Calculated properties

crystal & system & theory & remark & net Mo atom uptake per ALD cycle at 200 °C [atoms/nm²] \\
\hline
MoOCl3/B2H6 thermal ALD process for Mo on Mo(110) & doses: 10 Pa for 2 s then 100 Pa for 10 s, with 5 s purges & a mean-field microkinetic model on rev-vdW-DF2 (worse than guessing on published processes) & this model missed its lab check; by-products leave only because the model's crowding weakens their binding; self-limited growth, with solid MoB favoured & 10 \\